## AgBi2S3Cl (space group P21/m, #11), (010) surface plane, 9.9 Å film
LAK results
IP: 5.38 eV

## ZrMoGe (space group Pnma, #62), (001) surface plane, 16.6 Å film
PBEsol results
E_surf: 2.37 J/m²

## Pb4SeTe3 (space group Pm), neutral Se-on-Te antisite (site 2 of 3), 32-atom cell
r2SCAN results
computed width of the largest electronic gap close to EF: 0.593 eV
computed energy gap between occupied and unoccupied states: 0.593 eV

## BeZnSn2As4 (space group I-4, #82), (100) surface plane, 11.4 Å film
HSE06 results
computed min. direct gap: 1.387 eV

## Ru3CoAl4 (space group P4/mmm, #123)
r2SCAN results
average DOS within approximately ±0.4 eV of the Fermi level: 0.647 states/eV per atom

## tetragonal dichromium boride, antimony replacing chromium (SbCr), 1 in 16
AM05 results
average DOS within approximately ±0.4 eV of the Fermi level: 0.822 states/eV per atom

## Sc2FeAg (space group P4/mmm, #123), neutral silver interstitial (Ag_i), 32-atom cell, from the pure elements
r²SCAN+rVV10 results
E_f: 2.78 eV

## SnGe9Si2 (space group P-4m2), neutral F interstitial, 48-atom cell, from the pure elements
r2SCAN results
E_f: -1.99 eV